Computed values

Calculations on an In atom (bonded to 5 O; to 6 O without the defect; 2.36 Å from the defect) at an O vacancy holding one H (charge +1; as H on metal; the missing O was bonded to 3 In and 1 Zn; nearest metals In at 2.1 Å, In at 2.3 Å, In at 2.4 Å, Zn at 2.4 Å and Zn at 3.0 Å) in amorphous InGaZnO4 with r2SCAN (remark: such values missed their lab check, which had only other elements; a learned potential made the glass) yield a ¹¹⁵In quadrupolar coupling constant C_Q of -136 MHz and an asymmetry ηQ of the quadrupole coupling tensor of 0.82.

Calculations on an In atom (bonded to 5 O; 2.92 Å from the defect) at an O vacancy holding two H (charge +2; as one H on metal and a hydroxyl; the missing O was bonded to 3 In and 1 Ga; nearest metals In at 2.2 Å, In at 2.2 Å, In at 2.3 Å, Ga at 2.4 Å and In at 3.1 Å) in amorphous In-Ga-Zn oxide (In:Ga:Zn = 4:1:1) with HSE06 on r2SCAN geometries (remark: such values missed their lab check, which had only other elements; a learned potential made the glass) yield a ¹¹⁵In quadrupolar coupling constant C_Q of -148 MHz.